Simulation summary

We ran G0W0@ωB97X-D3(BJ)//ωB97X-D3(BJ) on gaseous SiMe3(NC4H8) (name: trimethyl(pyrrolidino)silane) (remark: not checked against measurements) and found that its binding energy of occupied level 16, counted from the highest, with levels of like energy grouped is 21.9 eV, its binding energy of occupied level 17, counted from the highest, with levels of like energy grouped is 22.7 eV, its binding energy of occupied level 18, counted from the highest, with levels of like energy grouped is 23.1 eV, its binding energy of occupied level 19, counted from the highest, with levels of like energy grouped is 23.9 eV and its binding energy of occupied level 20, counted from the highest, with levels of like energy grouped is 27.9 eV. We ran G0W0@ωB97X-D3(BJ)//ωB97X-D3(BJ) on gaseous As(OEt)3 (name: triethoxyarsine) (remark: not checked against measurements) and found that its binding energy of occupied level 16, counted from the highest, with levels of like energy grouped is 20.3 eV, its binding energy of occupied level 17, counted from the highest, with levels of like energy grouped is 20.9 eV, its binding energy of occupied level 18, counted from the highest, with levels of like energy grouped is 24.1 eV, its binding energy of occupied level 19, counted from the highest, with levels of like energy grouped is 30.4 eV and its binding energy of occupied level 20, counted from the highest, with levels of like energy grouped is 31.5 eV.